Calculated properties

Q: What does r²SCAN give for PdCu₄S₄ (I4̄2m)?
A: The volume is 17 Å³/atom.

Q: What does r2SCAN+rVV10 shifted to the HSE06 gap give for NpEr₂Cs₂Se₆ (C2/m)?
A: The refractive index at 589 nm (perpendicular to the ab plane) is 2.21, the refractive index at 589 nm (along a) is 2.43 and the refractive index at 589 nm (along b) is 2.43.

Q: What does r²SCAN give for AgLi₅Cl₆ (C2/m)?
A: The field gradient Vzz (Ag) is 1.07 ×10²¹ V/m² and the field gradient's asymmetry (Ag) is 0.47.

Q: What does r²SCAN give for GaPO3Se (P1)?
A: The field gradient Vzz (Se) is -43.4 ×10²¹ V/m² and the field gradient's asymmetry (Se) is 0.72.

Q: What does r²SCAN give for Y2ZrSe5 (Pnma)?
A: The mean Bader charge (Y) is 1.97 e, the mean Bader charge (Zr) is 2.03 e and the mean Bader charge (Se) is -1.19 e.

Task: estimate the r2SCAN+rVV10 result for CdCaRbBr₅ (C2/c).
Answer: electrons per atom (filled shells, Rb 4p) 6.0, band centre from the valence band top (filled shells, Rb 4p) -8.93 eV, electrons per atom (filled shells, Cd 4d) 10, band centre from the valence band top (filled shells, Cd 4d) -6.95 eV, electrons per atom (filled shells, Br 4p) 5.7 and band centre from the valence band top (filled shells, Br 4p) -1.04 eV

Q: What does r2SCAN+U give for RePaMnO₆ (P3̄1c)?
A: The volume is 13 Å³/atom.

Task: estimate the r²SCAN result for Mg3Rh4Si (I4/mmm).
Answer: permittivity at 633 nm (ε1) -2.9 and permittivity at 633 nm (ε2) 17